Calculations on a Se-on-I substitution (SeI) in paraelectric antimony sulphoiodide (1/8 substitution) with r²SCAN+D3(BJ) yield a ΔE_sub of 1.6 eV.

With LDA, we obtain for a Lu-on-Hf substitution (LuHf) (next to 6 S) in Hf2S3Se (P3m1) (1/8 substitution) (remark: doubtful: it includes the strain energy of another functional's geometry) a ΔE_sub of 0.3 eV.